DFT results

- Pd5TlAs (space group P4/mmm), r2SCAN structure: GGA-PBEsol mean Fermi velocity 6.77 ×10⁵ m/s
- Fe adatom on freestanding 1H-MoS2 (monolayer) with one Mo atom substituted by Nb: RPBE on r2SCAN+rVV10 geometries (remark: the same calculation in r2SCAN+rVV10 missed its lab check) binding energy (at its deepest site, against the free atom, positive if bound) 2.77 eV, energy relative to an adatom on the pristine sheet (at its deepest site) -1.20 eV
- cyclo[C(C)CCHCHCHCH](ads) + O(ads) → cyclo[C(C)CCCHCHCH](ads) + OH(ads) on Ru(10-15): rev-vdW-DF2 (remark: this method missed its lab check) activation barrier from the separately adsorbed reactants 1.74 eV
- stack of h-BN on monolayer MoS2, at interface 1: r2SCAN+rVV10 (remark: the same calculation in HSE06 missed its lab check) valence band offset (VBM of monolayer MoS2 less that of h-BN) 0.11 eV, conduction band offset (CBM of h-BN less that of monolayer MoS2) 2.89 eV